{"compound": "monoclinic HfO2", "space_group": "P21/c", "system": "In on Hf's site next to Y on Hf's site, charge -1, spin 1/2, about C1 symmetry, nucleus: O with 3 Hf at 2.06 to 2.13 Å, 2.54 Å from the atom with the most spin", "method": "HSE06", "remark": "this charge is never the stable one", "principal component of A(¹⁷O) with the smallest absolute value [MHz]": -2.03, "oxygen-17 hyperfine interaction tensor eigenvalue with the middle absolute value [MHz]": -2.14, "¹⁷O principal hyperfine coupling constant (largest in magnitude) [MHz]": -37.9, "core-polarisation term of the isotropic ¹⁷O HFCC [MHz]": 9.92}
{"compound": "monoclinic ZrO2", "space_group": "P21/c", "system": "La on Zr's site next to a vacancy of O, charge -1, on the O site with 3 Zr at 2.05 to 2.16 Å, atom: Zr with 6 O at 2.05 to 2.31 Å, 2.2 Å from the defect", "method": "r2SCAN ΔSCF", "remark": "such values missed their lab check, which had only other elements; less sure, as charge may have moved towards the hole", "E_B(Zr 3d) − E_B(Zr 3d, perfect crystal) [eV]": -1.50, "core-hole screening component of the zirconium 3d XPS chemical shift vs. the defect-free crystal [eV]": -0.64}
{"compound": "a-In-Zn-O (cation ratio In:Zn = 1:2)", "system": "In atom (with a share of the trapped electrons; neighbours O at 2.09, 2.09, 2.10 and 2.20 Å; nearest metal In at 2.79 Å; 5.31 Å from the defect) at interstitial H (charge -1; as a hydroxyl; nearest metals Zn at 2.3 Å, Zn at 2.4 Å, In at 2.8 Å, Zn at 3.0 Å and In at 3.0 Å)", "method": "HSE06 ΔSCF on r2SCAN geometries", "remark": "not checked against measurements; a learned potential made the glass; it may ionize in a larger cell; metals trap two of the electrons, and in HSE06 such forms are almost never as stable as charge +1; without the cell's charged background, about 0.2 eV higher per unit of positive charge", "In 3d chemical shift in binding energy, referenced to the average of all In sites in the defect-free film [eV]": -0.32}
{"compound": "tetragonal SrTiO3", "system": "Ru dopant on a Ti site, charge -1, spin 1/2, about C4h symmetry, nucleus: O with 1 Ti at 1.84 Å, 1 Ru at 2.03 Å and 4 Sr at 2.75 to 2.78 Å, 2.03 Å from the atom with the most spin, mean of 2 alike", "method": "HSE06", "remark": "some of the distortion may be the host's own", "¹⁷O isotropic hyperfine coupling constant [MHz]": 0.68, "¹⁷O anisotropic HFCC A_aniso (A∥ = A_iso + 2A_aniso) [MHz]": 0.62, "¹⁷O quadrupolar coupling constant C_Q [MHz]": -2.76, "η_Q": 0.00, "N↑ − N↓ in the atom's Voronoi cell [electrons]": -0.002, "l = 1 component of the spin population in the atom's PAW sphere [electrons]": -0.002}
{"compound": "W(NtBu)2(NMe2)2 adsorbed on bare Al(111)", "system": "undissociated, 0.69 molecules/nm²", "method": "r2SCAN+rVV10", "Φ(with adsorbate) − Φ(without adsorbate) [eV]": -1.27}
{"compound": "fragmentation of surface-bound CH3C(CH3)NCCH2 into CH3CCH3 and CH2CN adsorbates on NiSi(010) (Ni and Si in the terminating layer, unit cell edges b < a < c)", "method": "harmonic transition-state theory on rev-vdW-DF2", "remark": "this method missed its lab check on barriers", "200 °C forward rate constant, log10(k/s⁻¹)": 1.5, "300 °C forward rate constant, log10(k/s⁻¹)": 3.7, "400 °C forward rate constant, log10(k/s⁻¹)": 5.2, "common logarithm of the rate constant of the back reaction in s⁻¹ per site, at 300 °C and unit coverages": 1.3}
{"compound": "a-Ga-Zn-O (cation ratio Ga:Zn = 1:5)", "system": "Zn atom (bonded to 3 O; 3.49 Å from the defect) at an O vacancy holding one H (charge +1; as H on metal; the missing O was bonded to 4 Zn; nearest metals Zn at 1.8 Å, Zn at 1.9 Å, Zn at 2.6 Å, Zn at 2.7 Å and Zn at 3.1 Å)", "method": "r²SCAN", "remark": "not checked against measurements; a learned potential made the glass; without the cell's charged background, about 0.2 eV higher per unit of positive charge; with the core hole its sign may differ", "initial-state Zn 1s binding energy relative to the average for zinc in the defect-free film [eV]": 0.65, "initial-state Zn 1s core-level binding energy shift relative to the same atom in the defect-free structure [eV]": -0.16}
{"compound": "a-In-Ga-O (cation ratio In:Ga = 3:1)", "system": "O atom (bonded to 4 In; 3.79 Å from the defect) at an O vacancy (charge +2; the missing O was bonded to 3 In; nearest metals In at 2.4 Å, In at 2.6 Å, In at 2.8 Å, In at 2.8 Å and Ga at 2.9 Å)", "method": "HSE06 on r2SCAN geometries", "remark": "such values missed their lab check; a learned potential made the glass", "C_Q(¹⁷O) [MHz]": 3.24}